Relaxed structures from a DFT study of SiH3(NMe2) adsorbed on bare Au(111)

They can include metastable forms and reference structures, such as a clean host or a free molecule. Learned potentials proposed many of the starting structures, and made any amorphous part.

A slab (Au64C2H9NSi), relaxed in r2SCAN+rVV10 with the first 32 atoms held:
77
Lattice="11.5975 0 0 -5.7987 10.0437 0 0 0 28" pbc="T T F"
Au 0 1.674 5
Au 2.899 1.674 5
Au 5.799 1.674 5
Au 8.698 1.674 5
Au -1.45 4.185 5
Au 1.45 4.185 5
Au 4.349 4.185 5
Au 7.248 4.185 5
Au -2.899 6.696 5
Au 0 6.696 5
Au 2.899 6.696 5
Au 5.799 6.696 5
Au -4.349 9.207 5
Au -1.45 9.207 5
Au 1.45 9.207 5
Au 4.349 9.207 5
Au 1.45 0.837 7.367
Au 4.349 0.837 7.367
Au 7.248 0.837 7.367
Au 10.148 0.837 7.367
Au 0 3.348 7.367
Au 2.899 3.348 7.367
Au 5.799 3.348 7.367
Au 8.698 3.348 7.367
Au -1.45 5.859 7.367
Au 1.45 5.859 7.367
Au 4.349 5.859 7.367
Au 7.248 5.859 7.367
Au -2.899 8.37 7.367
Au 0 8.37 7.367
Au 2.899 8.37 7.367
Au 5.799 8.37 7.367
Au 2.84 0.034 9.711
Au 5.74 0.038 9.713
Au 8.645 0.034 9.71
Au 11.544 0.035 9.715
Au 1.393 2.542 9.711
Au 4.291 2.546 9.716
Au 7.191 2.545 9.718
Au 10.094 2.543 9.71
Au -0.058 5.061 9.732
Au 2.844 5.054 9.714
Au 5.742 5.056 9.718
Au 8.64 5.055 9.715
Au -1.503 7.563 9.735
Au 1.381 7.561 9.733
Au 4.295 7.569 9.71
Au 7.191 7.57 9.71
Au -0.08 1.722 12.104
Au 2.816 1.723 12.108
Au 5.713 1.733 12.107
Au 8.618 1.727 12.101
Au -1.545 4.217 12.09
Au 1.382 4.216 12.093
Au 4.271 4.233 12.109
Au 7.16 4.233 12.108
Au -3.006 6.742 12.092
Au -0.084 6.745 12.129
Au 2.837 6.742 12.087
Au 5.718 6.747 12.107
Au -4.432 9.258 12.105
Au -1.541 9.278 12.094
Au 1.373 9.275 12.078
Au 4.275 9.261 12.098
H -0.22 6.614 14.031
H 1.745 9.568 14.497
H 3.121 7.404 14.576
Si 0.034 6.963 15.527
C 1.435 9.327 15.535
C 2.748 7.297 15.613
H 0.439 9.745 15.689
H 2.717 6.232 15.85
N 1.44 7.9 15.774
H -1.152 7.73 15.969
H 0.19 5.653 16.199
H 2.14 9.828 16.206
H 3.474 7.783 16.273

A slab (Au64C2H9NSi), relaxed in r2SCAN+rVV10 with the first 32 atoms held:
77
Lattice="11.5975 0 0 -5.7987 10.0437 0 0 0 28" pbc="T T F"
Au 0 1.674 5
Au 2.899 1.674 5
Au 5.799 1.674 5
Au 8.698 1.674 5
Au -1.45 4.185 5
Au 1.45 4.185 5
Au 4.349 4.185 5
Au 7.248 4.185 5
Au -2.899 6.696 5
Au 0 6.696 5
Au 2.899 6.696 5
Au 5.799 6.696 5
Au -4.349 9.207 5
Au -1.45 9.207 5
Au 1.45 9.207 5
Au 4.349 9.207 5
Au 1.45 0.837 7.367
Au 4.349 0.837 7.367
Au 7.248 0.837 7.367
Au 10.148 0.837 7.367
Au 0 3.348 7.367
Au 2.899 3.348 7.367
Au 5.799 3.348 7.367
Au 8.698 3.348 7.367
Au -1.45 5.859 7.367
Au 1.45 5.859 7.367
Au 4.349 5.859 7.367
Au 7.248 5.859 7.367
Au -2.899 8.37 7.367
Au 0 8.37 7.367
Au 2.899 8.37 7.367
Au 5.799 8.37 7.367
Au 2.846 0.034 9.716
Au 5.741 0.031 9.716
Au 8.638 0.043 9.732
Au 11.543 0.032 9.712
Au 1.396 2.547 9.71
Au 4.292 2.548 9.709
Au 7.194 2.543 9.731
Au 10.081 2.542 9.732
Au -0.054 5.055 9.712
Au 2.842 5.055 9.717
Au 5.738 5.053 9.709
Au 8.642 5.057 9.715
Au -1.506 7.565 9.719
Au 1.394 7.563 9.712
Au 4.291 7.561 9.71
Au 7.193 7.563 9.716
Au -0.065 1.723 12.081
Au 2.817 1.724 12.104
Au 5.691 1.717 12.089
Au 8.611 1.724 12.125
Au 1.37 4.237 12.106
Au 4.265 4.234 12.103
Au -1.524 4.256 12.095
Au 7.157 4.257 12.089
Au -2.982 6.75 12.11
Au -0.082 6.743 12.109
Au 2.816 6.739 12.106
Au 5.715 6.742 12.103
Au -4.422 9.249 12.097
Au 1.352 9.235 12.095
Au 4.274 9.238 12.081
Au -1.537 9.252 12.11
H 8.433 1.823 14.027
H 0.233 1.383 14.515
H 4.778 9.173 14.513
Si 8.759 1.619 15.535
C -0.107 1.48 15.567
C 4.515 9.41 15.565
N 10.235 0.795 15.787
H -0.2 2.544 15.789
H 3.562 8.929 15.786
H 7.644 0.813 16.078
H 8.851 2.982 16.105
H 0.677 1.052 16.2
H 5.29 8.969 16.199

A slab (Au64C2H9NSi), relaxed in rev-vdW-DF2 with the first 32 atoms held:
77
Lattice="11.688 0 0 -5.844 10.1221 0 0 0 28.2184" pbc="T T F"
Au 0 1.687 5.039
Au 2.922 1.687 5.039
Au 5.844 1.687 5.039
Au 8.766 1.687 5.039
Au -1.461 4.218 5.039
Au 1.461 4.218 5.039
Au 4.383 4.218 5.039
Au 7.305 4.218 5.039
Au -2.922 6.748 5.039
Au 0 6.748 5.039
Au 2.922 6.748 5.039
Au 5.844 6.748 5.039
Au -4.383 9.279 5.039
Au -1.461 9.279 5.039
Au 1.461 9.279 5.039
Au 4.383 9.279 5.039
Au 1.461 0.844 7.425
Au 4.383 0.844 7.425
Au 7.304 0.844 7.425
Au 10.227 0.844 7.425
Au 0 3.374 7.425
Au 2.922 3.374 7.425
Au 5.844 3.374 7.425
Au 8.766 3.374 7.425
Au -1.461 5.905 7.425
Au 1.461 5.905 7.425
Au 4.383 5.905 7.425
Au 7.304 5.905 7.425
Au -2.922 8.435 7.425
Au 0 8.435 7.425
Au 2.922 8.435 7.425
Au 5.844 8.435 7.425
Au 2.865 0.03 9.786
Au 5.788 0.035 9.786
Au 8.714 0.03 9.784
Au 11.631 0.033 9.789
Au 1.403 2.561 9.783
Au 4.326 2.563 9.793
Au 7.25 2.562 9.793
Au 10.175 2.561 9.784
Au -0.058 5.113 9.821
Au 2.868 5.092 9.783
Au 5.787 5.094 9.793
Au 8.708 5.092 9.786
Au -1.503 7.616 9.829
Au 1.388 7.616 9.822
Au 4.327 7.627 9.783
Au 7.251 7.626 9.786
Au -0.08 1.732 12.196
Au 2.837 1.737 12.199
Au 5.764 1.744 12.2
Au 8.688 1.732 12.197
Au -1.557 4.243 12.171
Au 1.399 4.248 12.172
Au 4.306 4.262 12.202
Au 7.216 4.258 12.199
Au -3.035 6.783 12.178
Au 2.865 6.787 12.172
Au 5.759 6.797 12.199
Au -4.47 9.329 12.189
Au 1.391 9.35 12.171
Au 4.305 9.326 12.196
Au -1.547 9.359 12.178
Au -0.089 6.8 12.293
H -2.693 6.87 14.835
H -1.459 9.017 14.835
H 0.844 4.852 14.878
N -0.044 6.775 14.875
H 2.065 6.974 14.877
H -0.934 4.851 14.976
H 1.172 8.512 14.974
C -0.026 5.369 15.318
C 1.181 7.466 15.317
Si -1.523 7.626 15.37
H 0.044 5.295 16.42
H 1.28 7.445 16.42
H -1.576 7.656 16.87

A slab (Au64C2H9NSi), relaxed in vdW-DF2 with the first 32 atoms held:
77
Lattice="12.3119 0 0 -6.1559 10.6624 0 0 0 29.7248" pbc="T T F"
Au 0 1.777 5.308
Au 3.078 1.777 5.308
Au 6.156 1.777 5.308
Au 9.234 1.777 5.308
Au -1.539 4.443 5.308
Au 1.539 4.443 5.308
Au 4.617 4.443 5.308
Au 7.694 4.443 5.308
Au -3.078 7.109 5.308
Au 0 7.109 5.308
Au 3.078 7.109 5.308
Au 6.156 7.109 5.308
Au -4.617 9.774 5.308
Au -1.539 9.774 5.308
Au 1.539 9.774 5.308
Au 4.617 9.774 5.308
Au 1.539 0.889 7.821
Au 4.617 0.889 7.821
Au 7.694 0.889 7.821
Au 10.773 0.889 7.821
Au 0 3.554 7.821
Au 3.078 3.554 7.821
Au 6.156 3.554 7.821
Au 9.234 3.554 7.821
Au -1.539 6.22 7.821
Au 1.539 6.22 7.821
Au 4.617 6.22 7.821
Au 7.694 6.22 7.821
Au -3.078 8.886 7.821
Au 0 8.886 7.821
Au 3.078 8.886 7.821
Au 6.156 8.886 7.821
Au 3.009 0.034 10.299
Au 6.096 0.04 10.3
Au 9.18 0.03 10.303
Au 12.25 0.034 10.315
Au 1.475 2.696 10.301
Au 4.554 2.702 10.313
Au 7.635 2.699 10.314
Au 10.719 2.694 10.302
Au -0.064 5.385 10.347
Au 3.02 5.363 10.297
Au 6.091 5.365 10.313
Au 9.167 5.36 10.299
Au 1.458 8.023 10.348
Au 4.557 8.034 10.301
Au 7.63 8.037 10.298
Au -1.589 8.024 10.35
Au -1.657 4.466 12.832
Au 1.472 4.475 12.83
Au -3.228 7.144 12.828
Au 3.013 7.145 12.831
Au -1.648 9.88 12.828
Au 1.456 9.858 12.833
Au -0.091 1.826 12.874
Au 2.976 1.832 12.882
Au 6.06 1.846 12.874
Au 9.145 1.825 12.867
Au 4.529 4.49 12.883
Au 7.584 4.486 12.874
Au -0.128 7.178 12.935
Au 6.054 7.164 12.882
Au -4.719 9.829 12.875
Au 4.526 9.824 12.874
H 0.869 5.184 15.658
H 2.095 7.308 15.659
N -0.012 7.108 15.828
H -2.648 7.217 15.83
H -1.426 9.335 15.831
H -0.886 5.17 15.876
H 1.228 8.834 15.876
C 0.038 5.664 16.183
C 1.263 7.787 16.183
Si -1.481 7.955 16.356
H 0.181 5.517 17.263
H 1.462 7.737 17.264
H -1.552 7.996 17.843
